First-principles data

r2SCAN meta-GGA run on diffusion of the pair of substitutional S and a vacancy on Si sites along the coincidence interface of Si-terminated CoSi2(111) with Si-terminated 3C-SiC(111), matched at 9:13 surface cells, rotated by 13.9°, SiC strained by 1.5% and 1.5% (remark: this method missed its lab check; an idealized interface) finished: segregation energy from the same defect in bulk CoSi2 (negative if bound) = -1.64 eV
DFT (PBEsol) run on bare rhodium (111) substrate, band of the N-H stretch of NH bonded to N and two Rh (one mode per cell) at the reacting site after the step N2H4 → NHNH2* + H* (N2H4 dissociates at a bond to H), A_cell = 1.0 nm² (remark: the product may have lower forms) finished: mean length of the stretching bonds = 1.029 Å